## MnGa2S4 (space group R3m)
rev-vdW-DF2 results
mean density of states in a window of roughly ±0.2 eV centred on EF: 0.305 states/eV per atom
spin polarisation of the electronic states near the Fermi level: -5.06 %
largest local spin magnetic moment μ_spin: 3.825 μB

## CsRb3Cd2Sn2 (space group Pm), neutral Sn-site vacancy (VSn) (8-fold site), 32-atom supercell
DFT-PBEsol results
remark: doubtful
net spin magnetisation per cell: 0.260 μB
largest local spin magnetic moment μ_spin: 0.012 μB

## TiW3N4 (space group Imm2), neutral interstitial N (N_i), 32-atom supercell
DFT-HSE06 results
mean density of states in a window of roughly ±0.4 eV centred on EF: 0.277 states/eV per atom

## Ti2NAs (space group R3m), (11-20) surface, thickness t = 6.3 Å
DFT (LDA) results
remark: doubtful: it includes the strain energy of another functional's geometry
surface formation energy: 2.29 J m⁻²

## W3S4Te2 (space group Cm)
DFT-r2SCAN results
remark: doubtful: it includes the strain energy of another functional's geometry
heat of formation: -0.60 eV/atom

## YScInN3 (space group Pmmn), (010) surface, 4.7 Å film
HISS results
calculated minimum direct energy gap: 3.043 eV

## MnPt2Se6, neutral Se antisite on the Pt site (SePt) in a sheet, 27-atom supercell, referenced to the pure elements
mBEEF results
remark: doubtful: it includes the strain energy of another functional's geometry
E_form: 2.31 eV

## Hg2ZnSTe2 (space group Cm), Cl incorporated on the Te sublattice (ClTe) (site 2 of 4), site fraction 1/12
DFT-PBEsol results
remark: doubtful
ΔE_sub: -0.77 eV